| Crystal | Space group | Functional | Remark | Result |
|---|---|---|---|---|
| GdYBi | I4/mmm | HISS | - | N(E) within ~0.4 eV of E_F 0.480 states/eV per atom; spin polarization around the Fermi energy 4.89 %; maximum local spin moment 7.795 Bohr magnetons |
| orthorhombic Pt₅Au | No. 65 | r2SCAN+SOC | doubtful: it includes the strain energy of another functional's geometry | E_form 0.04 eV per atom |
| Sn2GeSi9 | P3m1 | DFT (r2SCAN) | - | lattice parameter along the a axis 3.967 Å; c 19.81 Å; ρ 3.461 g/cc; mean nearest-neighbour (NN) spacing 2.407 Å |
| In2GeS | I-42d | DFT (PBEsol) | without LO-TO splitting | highest phonon wavenumber at q = 0 (without LO–TO splitting) 242 cm^-1 |